First-principles data

Task: estimate the r2SCAN result for AlInS$_5$Sr$_2$ (space group Cmc2$_1$).
Answer: effective e$_{33}$ along the optimum direction 0.26 C/m2, absolute value of the hydrostatic piezoelectric modulus d$_h$ 5.7 pC/N, largest squared thickness coupling factor 0.6 %, largest effective e$_{31}$ of a substrate-clamped film 0.68 C/m2 and maximum thin-film energy harvesting figure of merit 3.5 GPa

Q: What does r2SCAN give for Ba3ZnB5O10(PO4) (space group Pmn21)?
A: The effective e$_{33}$ along the optimum direction is 0.30 C/m2, the maximum d$_{33}$ over all directions is 5.2 pC/N, the maximum shear piezoelectric charge constant is 10.1 pC/N, the absolute value of the hydrostatic piezoelectric modulus d$_h$ is 0.2 pC/N, the maximum longitudinal piezoelectric voltage coefficient is 63.7 mV m/N and the largest squared thickness coupling factor is 1.0 %.

Task: estimate the r²SCAN+U and HSE06 result for huntite-type ErFe3(BO3)4 (space group R32).
Answer: effective e$_{33}$ along the optimum direction 0.79 C/m2, maximum d$_{33}$ over all directions 7.3 pC/N, maximum shear piezoelectric charge constant 17.8 pC/N, absolute value of the hydrostatic piezoelectric modulus d$_h$ 0.0 pC/N, maximum longitudinal piezoelectric voltage coefficient 56.1 mV m/N and largest squared thickness coupling factor 1.5 %

Task: estimate the r²SCAN+U and HSE06 result for NiInGaF6 (space group P312).
Answer: effective e$_{33}$ along the optimum direction 0.00 C/m2, maximum d$_{33}$ over all directions 0.2 pC/N, maximum shear piezoelectric charge constant 3.2 pC/N, absolute value of the hydrostatic piezoelectric modulus d$_h$ 0.0 pC/N, maximum longitudinal piezoelectric voltage coefficient 2.5 mV m/N and largest squared thickness coupling factor 0.0 %

Q: What does r²SCAN+rVV10 and r²SCAN give for CaSeSrTe (space group R3m)?
A: The effective e$_{33}$ along the optimum direction is 0.10 C/m2, the maximum d$_{33}$ over all directions is 1.2 pC/N, the maximum shear piezoelectric charge constant is 2.1 pC/N, the absolute value of the hydrostatic piezoelectric modulus d$_h$ is 0.7 pC/N, the maximum longitudinal piezoelectric voltage coefficient is 12.8 mV m/N and the largest squared thickness coupling factor is 0.1 %.

Q: What does r²SCAN and HSE06 give for AlCr$_4$NiS$_8$ (space group F$\bar{4}$3m)?
A: The effective e$_{33}$ along the optimum direction is 0.07 C/m2, the maximum d$_{33}$ over all directions is 0.6 pC/N, the maximum shear piezoelectric charge constant is 1.1 pC/N, the absolute value of the hydrostatic piezoelectric modulus d$_h$ is 0.0 pC/N, the maximum longitudinal piezoelectric voltage coefficient is 6.9 mV m/N and the largest squared thickness coupling factor is 0.0 %.

Task: estimate the r²SCAN+rVV10 and r²SCAN result for In2AlSb3 (space group I-4m2).
Answer: effective e$_{33}$ along the optimum direction 0.12 C/m2, maximum d$_{33}$ over all directions 1.8 pC/N, maximum shear piezoelectric charge constant 3.2 pC/N, absolute value of the hydrostatic piezoelectric modulus d$_h$ 0.0 pC/N, maximum longitudinal piezoelectric voltage coefficient 13.6 mV m/N and largest squared thickness coupling factor 0.1 %

Task: estimate the r²SCAN+rVV10 and r²SCAN result for Ag$_2$BaGeS$_3$Se (space group P1).
Answer: effective e$_{33}$ along the optimum direction 0.21 C/m2, maximum d$_{33}$ over all directions 4.9 pC/N, maximum shear piezoelectric charge constant 11.2 pC/N, absolute value of the hydrostatic piezoelectric modulus d$_h$ 2.3 pC/N, maximum longitudinal piezoelectric voltage coefficient 47.4 mV m/N and largest squared thickness coupling factor 0.7 %

Task: estimate the r²SCAN+rVV10 and r²SCAN result for AgTe$_2$Y (space group P$\bar{4}$2$_1$m).
Answer: effective e$_{33}$ along the optimum direction 0.28 C/m2, maximum d$_{33}$ over all directions 4.0 pC/N, maximum shear piezoelectric charge constant 14.3 pC/N, absolute value of the hydrostatic piezoelectric modulus d$_h$ 0.0 pC/N, maximum longitudinal piezoelectric voltage coefficient 25.6 mV m/N and largest squared thickness coupling factor 0.6 %

Task: estimate the r²SCAN+rVV10 and r²SCAN result for F$_7$In$_3$Se (space group P3m1).
Answer: effective e$_{33}$ along the optimum direction 0.19 C/m2, absolute value of the hydrostatic piezoelectric modulus d$_h$ 2.3 pC/N, largest squared thickness coupling factor 0.9 %, peak electromechanical coupling k² of the shear thickness mode 2.8 %, largest effective e$_{31}$ of a substrate-clamped film 0.27 C/m2 and maximum thin-film energy harvesting figure of merit 1.5 GPa

Q: What does r²SCAN+rVV10 and r²SCAN give for AlCu$_2$GaTe$_4$ (space group I$\bar{4}$2m)?
A: The effective e$_{33}$ along the optimum direction is 0.09 C/m2, the maximum d$_{33}$ over all directions is 1.2 pC/N, the maximum shear piezoelectric charge constant is 2.1 pC/N, the absolute value of the hydrostatic piezoelectric modulus d$_h$ is 0.0 pC/N, the maximum longitudinal piezoelectric voltage coefficient is 10.9 mV m/N and the largest squared thickness coupling factor is 0.1 %.

Task: estimate the r²SCAN+U and HSE06 result for Cr$_4$CuFeS$_8$ (space group F$\bar{4}$3m).
Answer: effective e$_{33}$ along the optimum direction 0.03 C/m2, maximum d$_{33}$ over all directions 0.3 pC/N, maximum shear piezoelectric charge constant 0.6 pC/N, absolute value of the hydrostatic piezoelectric modulus d$_h$ 0.0 pC/N, maximum longitudinal piezoelectric voltage coefficient 2.9 mV m/N and largest squared thickness coupling factor 0.0 %

Q: What does r2SCAN give for NaP$_2$S$_6$Sb (space group P2$_1$)?
A: The effective e$_{33}$ along the optimum direction is 0.52 C/m2, the maximum d$_{33}$ over all directions is 23.6 pC/N, the maximum shear piezoelectric charge constant is 23.4 pC/N, the absolute value of the hydrostatic piezoelectric modulus d$_h$ is 23.3 pC/N, the maximum longitudinal piezoelectric voltage coefficient is 194 mV m/N and the largest squared thickness coupling factor is 10.1 %.

Task: estimate the r2SCAN result for GeSi7 (space group P-43m).
Answer: effective e$_{33}$ along the optimum direction 0.01 C/m2, maximum d$_{33}$ over all directions 0.1 pC/N, maximum shear piezoelectric charge constant 0.1 pC/N, absolute value of the hydrostatic piezoelectric modulus d$_h$ 0.0 pC/N, maximum longitudinal piezoelectric voltage coefficient 0.6 mV m/N and largest squared thickness coupling factor 0.0 %

Task: estimate the r²SCAN+rVV10 and r²SCAN result for Cd$_2$HgSSe$_2$ (space group Cmc2$_1$).
Answer: effective e$_{33}$ along the optimum direction 0.44 C/m2, maximum d$_{33}$ over all directions 11.4 pC/N, maximum shear piezoelectric charge constant 17.9 pC/N, absolute value of the hydrostatic piezoelectric modulus d$_h$ 1.4 pC/N, maximum longitudinal piezoelectric voltage coefficient 94.0 mV m/N and largest squared thickness coupling factor 1.9 %

Task: estimate the r²SCAN+rVV10 and r²SCAN result for Cu$_2$GaInSe$_2$Te$_2$ (space group C2).
Answer: effective e$_{33}$ along the optimum direction 0.02 C/m2, maximum d$_{33}$ over all directions 0.6 pC/N, maximum shear piezoelectric charge constant 1.2 pC/N, absolute value of the hydrostatic piezoelectric modulus d$_h$ 0.1 pC/N, maximum longitudinal piezoelectric voltage coefficient 4.8 mV m/N and largest squared thickness coupling factor 0.0 %

Task: estimate the r2SCAN result for BaGaNO (space group Pca2$_1$).
Answer: effective e$_{33}$ along the optimum direction 0.35 C/m2, maximum d$_{33}$ over all directions 3.9 pC/N, maximum shear piezoelectric charge constant 9.7 pC/N, absolute value of the hydrostatic piezoelectric modulus d$_h$ 1.5 pC/N, maximum longitudinal piezoelectric voltage coefficient 23.7 mV m/N and largest squared thickness coupling factor 0.5 %

Task: estimate the r2SCAN result for AsInOSr (space group P6$_3$mc).
Answer: effective e$_{33}$ along the optimum direction 0.51 C/m2, maximum d$_{33}$ over all directions 6.8 pC/N, maximum shear piezoelectric charge constant 15.9 pC/N, absolute value of the hydrostatic piezoelectric modulus d$_h$ 2.7 pC/N, maximum longitudinal piezoelectric voltage coefficient 55.6 mV m/N and largest squared thickness coupling factor 2.2 %

Q: What does r2SCAN give for BaCaSn2O6 (space group Pmn21)?
A: The effective e$_{33}$ along the optimum direction is 0.50 C/m2, the maximum d$_{33}$ over all directions is 2.3 pC/N, the maximum shear piezoelectric charge constant is 3.1 pC/N, the absolute value of the hydrostatic piezoelectric modulus d$_h$ is 1.1 pC/N, the maximum longitudinal piezoelectric voltage coefficient is 16.0 mV m/N and the largest squared thickness coupling factor is 0.6 %.

Q: What does r2SCAN give for sphalerite (SZn)?
A: The effective e$_{33}$ along the optimum direction is 0.15 C/m2, the maximum d$_{33}$ over all directions is 1.5 pC/N, the maximum shear piezoelectric charge constant is 2.5 pC/N, the absolute value of the hydrostatic piezoelectric modulus d$_h$ is 0.0 pC/N, the maximum longitudinal piezoelectric voltage coefficient is 19.2 mV m/N and the largest squared thickness coupling factor is 0.2 %.

Q: What does r2SCAN give for 6H-CSi (space group P6$_3$mc)?
A: The effective e$_{33}$ along the optimum direction is 0.05 C/m2, the maximum d$_{33}$ over all directions is 0.1 pC/N, the maximum shear piezoelectric charge constant is 0.1 pC/N, the absolute value of the hydrostatic piezoelectric modulus d$_h$ is 0.0 pC/N, the maximum longitudinal piezoelectric voltage coefficient is 0.9 mV m/N and the largest squared thickness coupling factor is 0.0 %.

Task: estimate the r²SCAN+rVV10 and r²SCAN result for AuCN (space group P6mm).
Answer: effective e$_{33}$ along the optimum direction 0.92 C/m2, absolute value of the hydrostatic piezoelectric modulus d$_h$ 1.6 pC/N, largest squared thickness coupling factor 1.9 % and largest effective e$_{31}$ of a substrate-clamped film 0.57 C/m2

Q: What does r²SCAN+U and HSE06 give for CaMnSiO4(OH) (space group P212121)?
A: The effective e$_{33}$ along the optimum direction is 0.05 C/m2, the maximum d$_{33}$ over all directions is 0.5 pC/N, the maximum shear piezoelectric charge constant is 1.8 pC/N, the absolute value of the hydrostatic piezoelectric modulus d$_h$ is 0.0 pC/N, the maximum longitudinal piezoelectric voltage coefficient is 5.6 mV m/N and the largest squared thickness coupling factor is 0.0 %.

Q: What does r²SCAN+U and HSE06 give for GeInO$_6$W (space group P4$_2$nm)?
A: The effective e$_{33}$ along the optimum direction is 0.42 C/m2, the maximum d$_{33}$ over all directions is 1.7 pC/N, the maximum shear piezoelectric charge constant is 4.4 pC/N, the absolute value of the hydrostatic piezoelectric modulus d$_h$ is 0.3 pC/N, the maximum longitudinal piezoelectric voltage coefficient is 9.5 mV m/N and the largest squared thickness coupling factor is 0.3 %.